First-principles data

When a (11-20) film of Y4C2Te (about 7 Å thick (on the ordered crystal's own axes), with S for the outermost Te) is calculated with hybrid DFT (HSE06), the theoretical band gap is 0.00 eV.
We ran DFT (r2SCAN) on the (110) face of Ta8Cr in I4/mmm (t_film = 20.6 Å) and found that its N(E) within ~0.2 eV of EF is 1.220 states/eV per atom.